monoclinic ZrO2 (space group P2_1/c, no. 14), O vacancy neighboring substitutional F on the O site, charge 0, spin 1/2, on the O site with 4 Zr at a mean 2.21 Å and the O site with 3 Zr at a mean 2.09 Å, about C1 symmetry, nucleus: Zr with 7 O at 2.04 to 2.29 Å, 5.81 Å from the atom with the most spin
functional: PBEsol on HSE06 geometries
remark: hardly checked against measurements for such a metal; much of the isotropic part may be the PAW potential's error; the isotropic part is numerically unsure by about 3 MHz; the orbital term is left out, and may be large; the isotropic part lacks core polarization
isotropic component of the ⁹¹Zr hyperfine tensor: -10.0 MHz